Simulation summary

* Bi3SbSe3Te3 (010) in Cm, film thickness 4.2 Å: GGA-PBEsol valence band maximum below the vacuum level 4.88 eV
* SnPtS2Se2 in C2/m, sheet, 3 layers: r2SCAN+rVV10+SOC (remark: doubtful) electron band mass 0.53 m₀